Computed values

At the r²SCAN molecular dynamics level, the recoil ejection of Mo from the surface of initially bare Mo(110), then modified (added H: 21.5 per nm²) (kick along the outward normal to the Mo atom, which has 10 Mo-Mo and 4 Mo-H bonds to the surface and lies 1.17 Å below the highest atom, 0.84 nm² cell at 0 K, one trajectory after a recoil of 10.13 eV) shows a restoring force on the molybdenum atom at t = 112.48 fs of 2.00 eV/Å, a restoring force on the molybdenum atom at t = 149.63 fs of 0.77 eV/Å and a restoring force on the molybdenum atom at t = 202.14 fs of 0.26 eV/Å.
According to DD-r²SCAN, the Ga-Ta pair (GaHf–TaHf) in ordered Hf0.5Zr0.5O2 [Pc, #7] (an ordered alloy, in its lowest form at each charge) (remark: not checked against measurements) has a relaxation volume ΔV_rel of the -2 charge state, Fermi energy at the valence band edge of 4.1 Å3, a V_rel (q = -2, E_F = CBM) of -0.3 Å3, a strain derivative of the defect formation energy, dE_f/dε, for biaxial tension in the (001) plane, q = -2, E_F at the VBM of -203 meV/% and a dE^f/dε under [100] uniaxial tension, charge state -2, E_F = E_V of -95 meV/%.